Co3(PO4)2·H2O (P21/c) was studied in r2SCAN+U, where its Weiss temperature equals -39 K.
agmantinite (Ag2MnSnS4) was studied in DFT (r2SCAN), where its Weiss temperature equals -34 K.